Computed values

Within PBEsol ΔSCF on r²SCAN geometries, a Ti atom (bonded to 1 O at 2.08 Å, 1 C at 2.10 Å and 4 Al at 2.73 to 3.08 Å; bonded to the added O; 1.8 Å into the electrode from the electrode's outer plane) at O on C's site (2.0 Å into the electrode from the electrode's outer plane) in a stack of amorphous HfO₂ capacitor with Ti₃AlC(001) electrodes (remark: atoms' shifts narrowly missed their lab check; one small model of the interface; the stack's own moments are left out) is found to have an E_B(Ti 2p, with defect) − E_B(Ti 2p, same atom without defect) of 0.09 eV, a Ti 2p chemical shift due to initial-state effects, relative to the same atom in the defect-free system of 0.18 eV and a final-state component of the Ti 2p CLS vs. the same atom in the defect-free cell of -0.09 eV.